Computed values

An O atom (bonded to 1 In and 3 Ga; to 1 In and 2 Ga without the defect; 2.41 Å from the defect) at interstitial H (charge -1; as H on metal; nearest metals Ga at 1.6 Å, Ga at 1.6 Å, Ga at 2.5 Å, Ga at 3.1 Å and Ga at 3.3 Å) in amorphous In-Ga-Zn oxide (In:Ga:Zn = 1:4:1) was studied in r2SCAN meta-GGA (remark: not checked against measurements; a learned potential made the glass; usually not the lowest form at this charge; includes a lasting rearrangement of the glass; without the cell's charged background, about 0.2 eV higher per unit of positive charge; with the core hole its sign may differ), where its initial-state contribution to the O 1s binding energy shift from the average over O atoms in the defect-free film equals -0.21 eV and its initial-state O 1s core-level shift (CLS) from the same atom's binding energy in the pristine structure equals -0.27 eV.
Within r2SCAN meta-GGA, an O atom (bonded to 3 In and 1 Zn; 3.01 Å from the defect) at an O vacancy holding one H (charge -1; as H on metal; the missing O was bonded to 2 In and 1 Ga; nearest metals In at 1.6 Å, In at 2.1 Å, Ga at 2.4 Å, Zn at 3.6 Å and In at 3.9 Å) in amorphous In-Ga-Zn oxide (In:Ga:Zn = 10:1:1) (remark: not checked against measurements; a learned potential made the glass; it may ionize in a larger cell; metals trap two of the electrons, and in HSE06 such forms are almost never as stable as charge +1; without the cell's charged background, about 0.2 eV higher per unit of positive charge; with the core hole its sign may differ) is found to have an initial-state contribution to the O 1s binding energy shift from the average over O atoms in the defect-free film of 0.26 eV and an initial-state O 1s core-level shift (CLS) from the same atom's binding energy in the pristine structure of -0.01 eV.